At the HSE06 hybrid DFT level, the Y_Si defect in quartz (O2Si) in P3_221, No. 154 (charge +1, spin 1, about C1 symmetry, nucleus: O with 1 Si at 1.67 Å and 1 Y at 2.38 Å, 2.84 Å from the atom with the most spin) (remark: a lower, rearranged state exists) shows a principal component of A(¹⁷O) with the smallest absolute value of 40.2 MHz, a ¹⁷O A-tensor eigenvalue of intermediate magnitude of 40.7 MHz, a largest-magnitude principal value of the ¹⁷O hyperfine tensor of -155 MHz and a core-polarization contribution to the ¹⁷O isotropic hyperfine coupling constant of 54.4 MHz.